DFT results

Q: What does revPBE give for Cl4MnNa2 [Pbam] (remark: doubtful: it includes the strain energy of another functional's geometry)?
A: The enthalpy of formation is -1.5 eV atom⁻¹.